Simulation summary

Formula & Symmetry & System & Theory & Result \\
\hline
CdSnSSe & R-3m & on the lattice of PbSnSSe & PET-MAD-S 1.6 (machine-learned potential) & lowest Γ-point phonon frequency excluding acoustic modes (imaginary reported as negative) -82.90 cm⁻¹ \\
Ca$_{4}$Nb$_{2}$Se$_{9}$ & P6$_{3}$/m, No. 176 & - & DFT-r2SCAN & lowest Γ-point phonon frequency excluding acoustic modes (imaginary reported as negative) -91.63 cm⁻¹ \\
Zn2PBr & I-42d & - & DFT-PBEsol & lowest Γ-point phonon frequency excluding acoustic modes (imaginary reported as negative) 47.29 cm⁻¹; mean clamped-ion dielectric constant 6.715; direction-averaged n(0) 2.591 \\
α-PbO & P4/nmm & - & rVV10 & lowest Γ-point phonon frequency excluding acoustic modes (imaginary reported as negative) 81.25 cm⁻¹ \\